Calculated properties

NdAg2Zn2(AsO4)3 [I41/acd] | DFT (r2SCAN) (remark: 4f moments left out) | magnetic moment per atom: 0.00 μB/atom
K3W2O7 [I4/mmm] | r2SCAN+rVV10 | magnetic moment per atom: 0.00 μB/atom